At the PET-MAD-S 1.6 (machine-learned potential) level, NbWCl8 (C2) (remark: doubtful: it includes the strain energy of another functional's geometry) shows an E$_{mix}$ (ref. WCl$_4$ and NbCl$_4$, both C2/m) of 9.364 meV per atom.